First-principles data

| crystal | space group | functional | result |
|---|---|---|---|
| Bi4NiS7 | C2/m | DFT-r2SCAN | average Bader volume of Bi 22.5 Å3; average Bader volume of Ni 11.7 Å3; average Bader volume of S 26.8 Å3 |
| AlScGe | Cmcm, no. 63 | DFT-r2SCAN | average Bader volume of Sc 11.8 Å3; average Bader volume of Al 13.6 Å3; average Bader volume of Ge 28.3 Å3 |
| V2CuSb3 | P-4m2 | DFT-r2SCAN | average Bader volume of V 11.8 Å3; average Bader volume of Cu 14.2 Å3; average Bader volume of Sb 24.3 Å3 |
| ErScO2Se | P21/m | DFT-r2SCAN | average Bader volume of Er 13.6 Å3; average Bader volume of Sc 9.7 Å3; average Bader volume of O 12.9 Å3; average Bader volume of Se 34.8 Å3 |
| CoRb₂O₃ | Cmce, no. 64 | r2SCAN+U | average Bader volume of Rb 25.9 Å3; average Bader volume of Co 9.2 Å3; average Bader volume of O 17.6 Å3 |
| CrLuOS₂ | C2/m, no. 12 | DFT-r2SCAN | average Bader volume of Lu 12.6 Å3; average Bader volume of Cr 9.1 Å3; average Bader volume of O 11.7 Å3; average Bader volume of S 21.6 Å3 |
| Zn(H2PO2)2 | Pmma | r2SCAN+rVV10 | average Bader volume of Zn 8.6 Å3; average Bader volume of H 10.4 Å3; average Bader volume of P 4.7 Å3; average Bader volume of O 15.4 Å3 |
| CrBaS₃ | Cm, no. 8 | DFT-r2SCAN | average Bader volume of Ba 25.9 Å3; average Bader volume of Cr 9.0 Å3; average Bader volume of S 25.6 Å3 |